Calculated properties

Within r2SCAN, K2AcReO6 (Fm-3m) is found to have a cell volume per atom of 16.3 Å^3/atom.
Within r2SCAN, monoclinic Y2PtAg (P2_1/m, #11) is found to have a minimum platinum–silver bond distance d_min of 2.93 angstrom and a minimum yttrium–platinum bond distance d_min of 2.96 angstrom.
Within r2SCAN, hexagonal BaAg2Al (P6_3/mmc, #194) is found to have a principal component of the electric field gradient at the barium site of -12.4 ×10²¹ V/m², a η_Q(Ba) of 0.00, an absolute value of the nuclear quadrupole coupling constant of barium of 71.0 MHz, a highest NQR transition frequency for Ba of 35.5 MHz, a principal component of the electric field gradient at the silver site of 12.7 ×10²¹ V/m² and a η_Q(Ag) of 0.00.
monoclinic Ba6Rh2As (C2/m, #12) was studied in r2SCAN+rVV10, where its mean atoms-in-molecules (AIM) charge on Ba equals 0.99 e, its mean atoms-in-molecules (AIM) charge on Rh equals -2.01 e and its mean atoms-in-molecules (AIM) charge on As equals -1.92 e.
rhombohedral Sc2(SeO3)3·3H2O (R3c, #161) was studied in r2SCAN, where its calculated E_g (direct) equals 5.10 eV.
monoclinic K2Ba2NpO6 (C2/m, #12) was studied in r2SCAN+U, where its net spin moment equals 0.09 Bohr magnetons per atom.
trigonal Mg3Zn8Sn (P3m1, #156) was studied in r2SCAN, where its minimum Zn–Zn interatomic distance equals 2.54 angstrom, its minimum magnesium–zinc bond distance d_min equals 3.00 angstrom and its minimum zinc–tin bond distance d_min equals 3.05 angstrom.
monoclinic PdPt2Te4 (C2/m, #12) was studied in r2SCAN, where its stiffness coefficient c11 equals 85.9 GPa, its stiffness coefficient c12 equals 60.1 GPa, its stiffness coefficient c13 equals 59.2 GPa, its stiffness coefficient c22 equals 140 GPa, its stiffness coefficient c23 equals 68.6 GPa and its stiffness coefficient c33 equals 107 GPa.
NiAs-type molybdenum mononitride was studied in r2SCAN, where its hyperbolic bandwidth equals 0.00 eV and its mean ε2 over 800–2500 nm (interband only, no Drude term) equals 27.
Within r2SCAN, tetragonal Sc5Ge3 (I4/mcm, #140) is found to have a Sc 3d PDOS at E_F (states/eV/Sc atom) of 0.95, a Ge 4s PDOS at E_F (states/eV/Ge atom) of 0.006 and a Ge 4p PDOS at E_F (states/eV/Ge atom) of 0.10.
tetragonal Ta4FeP (P4/mcc, #124) was studied in r2SCAN (remark: metallic, and in good metals electrons carry most of the heat), where its B/G ratio equals 1.94, its compressional wave velocity equals 5.19 km s⁻¹, its shear sound velocity equals 2.87 km s⁻¹, its v_m equals 3.20 km s⁻¹, its Debye temperature equals 381 K and its minimum lattice contribution to the thermal conductivity equals 0.97 W/m·K.
Within r2SCAN, Sr2Mg2Pd (C2/c) is found to have a heat of formation of -0.28 eV per atom.
Within r2SCAN, orthorhombic TlBa2LaO5 (Cmc2_1, #36) is found to have an energy separation between the two highest valence bands of 0.00 eV.
Within r2SCAN, tetragonal Zr2SnSb2 (P4/mbm, #127) is found to have an antimony 5s occupation number per atom of 1.6, an occupied Sb 5s band center relative to the Fermi level of -9.78 eV, an antimony 5p occupation number per atom of 3.5 and an occupied Sb 5p band center relative to the Fermi level of -3.17 eV.
monoclinic MgFeO(PO4) (Cc, #9) was studied in r2SCAN+U, where its shear modulus μ equals 62.8 GPa, its modulus of elasticity in tension equals 161 GPa, its Poisson coefficient equals 0.28, its density ρ equals 3.60 g cm⁻³, its inverse volume compressibility equals 117 GPa and its Ranganathan–Ostoja-Starzewski anisotropy index equals 0.40.
YRhAl (Pnma) was studied in r2SCAN, where its density of states at the Fermi level equals 0.47 per eV per atom.